| crystal | symmetry | system | theory | remark | result |
|---|---|---|---|---|---|
| Cs2GeCl5Br | I4mm | - | r2SCAN | - | a 7.433 angstrom; unit cell dimension c 10.28 angstrom |
| monoclinic SrLaO$_4$ | Cm | - | r2SCAN | - | a 6.994 angstrom; cell parameter along the b axis 4.094 angstrom; unit cell dimension c 6.812 angstrom; density 4.982 g/cc; mean nearest-neighbour distance 2.019 angstrom; conventional-cell β 96.84 deg |
| LiNbO3-type magnesium metatitanate | - | substitutional In impurity at the Mg site, 1 in 8 | PBEsol+U | - | total spin magnetic moment of the cell 1 Bohr magnetons; maximum spin magnetic moment on a single atom 0.182 Bohr magnetons |
| Ti$_2$TaBi | - | (110)-oriented slab, about 12 Å thick | HSE12s | - | electron work function 4.2 eV |
| trigonal LaAgSe$_2$O$_8$ | P$\bar{3}$m1 | - | ωB97X | - | median of the optical transition energies 16.61 eV |
| monoclinic Ca$_3$YHf$_2$As$_6$ | C2/m | (010) facet, 5.9 Å film | HSE06 | - | density of states within about 0.2 eV of the Fermi energy 0.282 states/eV per atom |
| RbTe | Pbam | neutral Te vacancy, 32-atom cell | PBEsol | - | largest host-atom relaxation distance 0.322 angstrom |
| Ni4Cu3 | I4/mmm | - | EAM (force field) | without LO-TO splitting | highest Γ-point phonon frequency 276 cm⁻¹ |
| hexagonal WCoGe | P$\bar{6}$2m | (10$\bar{1}$0) facet, 15.6 Å film | HSE12s | - | calculated band gap 0.0 eV |
| orthorhombic MgScZn$_3$ | Cmcm | (001) facet, 4.3 Å film | r2SCAN | - | mean nearest-neighbour distance 2.682 angstrom; slab thickness between the outermost nuclei 3.118 angstrom; shortest interatomic contact 2.575 angstrom |
| Rb4I7Cl | Amm2 | - | PBEsol | - | mean electronic dielectric constant ε$_∞$ 4.510; mean long-wavelength refractive index 2.124 |
| rhombohedral MnPdS$_2$ | R$\bar{3}$m | (11$\bar{2}$0) facet, 9.3 Å film | r2SCAN | - | electron work function 5.1 eV |